Computed values

crystal  space group  case  theory  near-Fermi-level density of states (DOS, window half-width ≈ 0.4 eV) [states/eV per atom]
trigonal Sn<sub>4</sub>S<sub>2</sub>Se<sub>3</sub>Te<sub>3</sub>  P3m1, no. 156  lattice fixed to that of Pt<sub>4</sub>S<sub>2</sub>Se<sub>3</sub>Te<sub>3</sub>  r2SCAN+rVV10  0.269
orthorhombic Hf<sub>3</sub>Ti<sub>5</sub>Si<sub>8</sub>  Pmm2, no. 25  at a pressure of 10 GPa  LDA  0.486